First-principles data

According to PBEsol ΔSCF on HSE06 geometries, a C atom (bonded to 1 B at 1.64 Å and 3 Si at 1.90 to 1.91 Å; bonded to the added B; 1.3 Å into the 4H-SiC from the interface at the Si face (0001) of 4H-SiC) at a Si dangling bond (backed by three C) with B in place of the Si (charge 0; 1.2 Å into the 4H-SiC from the interface at the Si face (0001) of 4H-SiC) in a stack of SiO2 on the polar planes of SiC (4H polytype) (remark: atoms' shifts narrowly missed their lab check; one small model of the interface) has a core-level C 1s binding-energy shift (relative to the same atom without the defect) of 0.21 eV, an initial-state part of the C 1s shift (relative to the same atom without the defect) of 0.25 eV and a final-state (screening) part of the C 1s shift (relative to the same atom without the defect) of -0.04 eV.
At the r2SCAN ΔSCF on r2SCAN+rVV10 geometries level, a C atom (in C8H19N2Ta; bonded to N and 3 C) of the adsorbed product of the step O-H* + O-Ta(NtBu)(NEt2)2* → (O)2Ta(NtBu)(NEt2)* + HNEt2 (earlier: Ta(NtBu)(NEt2)3 binds at O-H and loses NEt2 as HNEt2) on am-InGaZnO4 with a surface OH concentration of 6.9 per nm² (coverage 0.86 × 10¹⁴ cm⁻²) (remark: not checked against measurements; one small patch, and a learned potential made the glass; the surface is metastable, as it has a lower form; the product may have lower forms) shows a core-level C 1s binding-energy shift (relative to C bonded to N and 3 C in gaseous Ta(NtBu)(NEt2)3) of -0.77 eV, an initial-state part of the C 1s shift (relative to C bonded to N and 3 C in gaseous Ta(NtBu)(NEt2)3) of -0.08 eV and a final-state (screening) part of the C 1s shift (relative to C bonded to N and 3 C in gaseous Ta(NtBu)(NEt2)3) of -0.69 eV.
At the RPBE ΔSCF on r2SCAN+rVV10 geometries level, a C atom (in C9H9O3Ru; bonded to O and Ru, and to Pt of the surface; C-O 1.17 Å, C-Ru 2.18 Å, C-surface Pt 2.02 Å) of the adsorbed product of the step Ru(dmbd)(CO)3 → C9H9O3Ru* + H* (Ru(dmbd)(CO)3 dissociates at a C-H bond of one of the diene's methyls; dmbd = 2,3-dimethylbutadiene) on Pt(111) with a quarter monolayer of O adsorbed at fcc hollows in a (2×2) pattern (coverage 0.94 × 10¹⁴ cm⁻²) (remark: not checked against measurements; the program warned about the relaxation's electronic state; the product may have lower forms) shows a core-level C 1s binding-energy shift (relative to C bonded to O and Ru in gaseous Ru(dmbd)(CO)3, after adding the adsorbate-free surface's work function) of -1.70 eV.
According to r2SCAN ΔSCF on r2SCAN+rVV10 geometries, a C atom (in C7H12NOZr; bonded to H, 2 C and Zr; one of 5 alike) of the adsorbed product of the step O-Zr(C5H5)(NMe2)2* + H2O → O-Zr(C5H5)(NMe2)(OH)* + HNMe2 (earlier: ZrCp(NMe2)3 binds at O-H and loses NMe2 as HNMe2) on hydroxylated monoclinic HfO2(-111) surface (2.3 terminal OH/nm², 2.3 bridging OH/nm²) (coverage 0.76 × 10¹⁴ cm⁻²) (remark: not checked against measurements; the product may have lower forms) has a core-level C 1s binding-energy shift (relative to C bonded to H, 2 C and Zr in gaseous ZrCp(NMe2)3) of 0.04 eV, an initial-state part of the C 1s shift (relative to C bonded to H, 2 C and Zr in gaseous ZrCp(NMe2)3) of 0.82 eV and a final-state (screening) part of the C 1s shift (relative to C bonded to H, 2 C and Zr in gaseous ZrCp(NMe2)3) of -0.78 eV.
According to r2SCAN ΔSCF on r2SCAN+rVV10 geometries, a C atom (bonded to 3 H and N) of intact adsorbed HNEtMe on clean α-Al2O3(0001) surface (coverage 0.73 × 10¹⁴ cm⁻²) (remark: not checked against measurements) has a core-level C 1s binding-energy shift (relative to C bonded to 3 H and N in gaseous HNEtMe) of 0.21 eV, an initial-state part of the C 1s shift (relative to C bonded to 3 H and N in gaseous HNEtMe) of 1.16 eV and a final-state (screening) part of the C 1s shift (relative to C bonded to 3 H and N in gaseous HNEtMe) of -0.95 eV.
At the RPBE ΔSCF on r2SCAN+rVV10 geometries level, a C atom (bonded to H and 2 C, and to 2 W of the surface; C-C 1.44 to 1.46 Å, C-surface W 2.54 to 2.62 Å) of intact adsorbed benzotriazole on pristine tungsten (110) substrate (coverage 0.88 × 10¹⁴ cm⁻²) (remark: not checked against measurements) shows a core-level C 1s binding-energy shift (relative to C bonded to H and 2 C in gaseous benzotriazole, 1.38 and 1.41 Å from its heavy neighbours, after adding the adsorbate-free surface's work function) of -1.23 eV.
According to PBEsol ΔSCF on r2SCAN+rVV10 geometries, a C atom (in C7H9; bonded to H and 2 C, and to Ir of the surface; C-C 1.49 to 1.50 Å, C-surface Ir 2.12 Å) of the adsorbed product of the step Ru(EtCp)2 → Ru(EtCp)* + EtCp* on pristine iridium (111) substrate (coverage 0.98 × 10¹⁴ cm⁻²) (remark: not checked against measurements; the product may have lower forms) has a core-level C 1s binding-energy shift (relative to C bonded to H, 2 C and Ru in gaseous Ru(EtCp)2, the lower in binding energy of 2 such, after adding the adsorbate-free surface's work function) of -0.23 eV.
At the PBEsol ΔSCF on r2SCAN+rVV10 geometries level, a C atom (in C4H12NSi; bonded to 3 H and Si) of reacted SiMe2(NMe2)2 (split into C4H12NSi (on Ta), C2H5N (on Ta) and H (on Ta)) on pristine tantalum (110) substrate (coverage 0.81 × 10¹⁴ cm⁻²) (remark: not checked against measurements; other products may be lower) shows a core-level C 1s binding-energy shift (relative to C bonded to 3 H and Si in gaseous SiMe2(NMe2)2, after adding the adsorbate-free surface's work function) of -0.54 eV.
At the r2SCAN ΔSCF on r2SCAN+rVV10 geometries level, a C atom (in C9H17HfN2; bonded to 3 H and N; one of 4 alike) of reacted HfCp(NMe2)3 (split into C9H17FHfN2 (with F from the slab, with no bond to the surface) and C2H6N (on Si)) on Si(100)-(2×1), with one F on each dimer atom (coverage 0.85 per nm²) (remark: not checked against measurements; other products may be lower) shows a core-level C 1s binding-energy shift (relative to C bonded to 3 H and N in gaseous HfCp(NMe2)3) of 0.45 eV, an initial-state part of the C 1s shift (relative to C bonded to 3 H and N in gaseous HfCp(NMe2)3) of 1.32 eV and a final-state (screening) part of the C 1s shift (relative to C bonded to 3 H and N in gaseous HfCp(NMe2)3) of -0.87 eV.
According to r2SCAN ΔSCF on r2SCAN+rVV10 geometries, a C atom (in C4H10AlO3; bonded to 2 H, O and C) of the adsorbed product of the step O-AlEt2* + O3 → O-AlEt(CH2CH2-OOOH)* (earlier: AlEt3 monomer binds at O-H and loses Et as C2H6) on α-cristobalite SiO2(101) with 4.9 single silanols per nm² (coverage 0.61 per nm²) (remark: not checked against measurements; the product may have lower forms) has a core-level C 1s binding-energy shift (relative to C bonded to 3 H and C in gaseous AlEt3) of 1.23 eV, an initial-state part of the C 1s shift (relative to C bonded to 3 H and C in gaseous AlEt3) of 2.09 eV and a final-state (screening) part of the C 1s shift (relative to C bonded to 3 H and C in gaseous AlEt3) of -0.86 eV.
At the HSE06 ΔSCF on r2SCAN+rVV10 geometries level, a C atom (in C8H21N3Ta; bonded to 2 H, N and C; one of 2 alike) of the adsorbed product of the step N-Ta(NtBu)(NEt2)2* + NH3 → N-Ta(NtBu)(NH2)(NEt2)* + HNEt2 (earlier: Ta(NtBu)(NEt2)3 binds at N-H and loses NEt2 as HNEt2) on β-Si3N4(0001) with 6.0 NH2 and 6.0 NH per nm² (coverage 0.67 per nm²) (remark: not checked against measurements; the product may have lower forms) shows a core-level C 1s binding-energy shift (relative to C bonded to 2 H, N and C in gaseous Ta(NtBu)(NEt2)3, a mean over 6 such atoms) of -0.73 eV.
At the RPBE ΔSCF on r2SCAN+rVV10 geometries level, a C atom (bonded to 3 F, and to Ru of the surface) of intact adsorbed CF3 on Ru(0001) with one hcp-bound O atom per four top-layer Ru atoms (2×2 periodicity) (coverage 0.99 × 10¹⁴ cm⁻²) (remark: not checked against measurements) shows a core-level C 1s binding-energy shift (relative to C bonded to 4 H in gaseous CH4, after adding the adsorbate-free surface's work function) of 3.03 eV.